Computed values

At the DFT-r2SCAN level, Cr2 O7 Sc2 [C2/m] shows a paramagnetic Curie temperature θp of -219 K.
According to r²SCAN+U+rVV10, As1 I6 K1 V1 [P312] has a paramagnetic Curie temperature θp of -7.7 K.
At the r²SCAN+U level, Ca1 Cr2 O8 Y1 [F222] shows a paramagnetic Curie temperature θp of 14 K.
At the r²SCAN+U level, Mn1 O6 Se1 Sr1 [P312] shows a paramagnetic Curie temperature θp of -6.2 K.